Calculated properties

Formula; System; Method; Remark; Result
w-aluminum nitride; ruthenium substitutional on aluminum, charge -1, spin 1, about C3v symmetry, nucleus: N with 4 Al at 1.86 to 1.89 Å, 4.8 Å from the atom with the most spin, mean of 6 alike; DD-PBE0 on HSE06 geometries; the ground state is unsure; "¹⁴N Fermi contact hyperfine constant 1.18 MHz; dipolar hyperfine coupling T of ¹⁴N (A∥ = A_iso + 2T) 0.20 MHz; ¹⁴N nuclear quadrupole coupling constant -0.42 MHz; net spin within the atom's Voronoi cell 0.006 electrons"
c-boron nitride; defect pair of a vacant boron site and a silicon substitutional on boron, charge +1, spin 3/2, about Cs symmetry, nucleus: N with 3 B at 1.53 Å, with the most spin; DD-PBE0 on HSE06 geometries; -; "¹⁴N Fermi contact hyperfine constant 15.9 MHz; dipolar hyperfine coupling T of ¹⁴N (A∥ = A_iso + 2T) 12.2 MHz; ¹⁴N nuclear quadrupole coupling constant 2.86 MHz; net spin within the atom's Voronoi cell 0.695 electrons"
hexagonal gallium nitride; defect pair of a sulfur substitutional on nitrogen and a lithium substitutional on gallium, charge +1, spin 1, about Cs symmetry, nucleus: N with 3 Ga at 1.94 to 1.98 Å and 1 Li at 2.12 Å, with the most spin, mean of 2 alike; DD-PBE0 on HSE06 geometries; -; "¹⁴N Fermi contact hyperfine constant 11.9 MHz; dipolar hyperfine coupling T of ¹⁴N (A∥ = A_iso + 2T) 17.2 MHz; ¹⁴N nuclear quadrupole coupling constant 3.99 MHz; net spin within the atom's Voronoi cell 0.730 electrons"
sinoite (disilicon dinitride oxide); defect pair of a nitrogen-on-oxygen antisite and a carbon substitutional on nitrogen, charge -1, spin 1/2, about C1 symmetry, nucleus: N with 2 Si at 1.62 Å, part of the defect, 2.76 Å from the atom with the most spin; r²SCAN on HSE06 geometries; in a test radical the isotropic part was over 25% off the all-electron value; "¹⁴N Fermi contact hyperfine constant 32.5 MHz; dipolar hyperfine coupling T of ¹⁴N (A∥ = A_iso + 2T) 5.09 MHz"